Crystal; Space group; Case; Theory; E_surf [J/m2]
ordered Hf0.4Zr0.2Ti0.4N; Imm2; (010) surface plane, t_film = 6.6 Å; PET-OMat-S (machine-learned potential); 1.1
NiPtSi2; Pmn2_1; (100) surface plane, t_film = 3.5 Å; PET-OMat-S (machine-learned potential); 1.4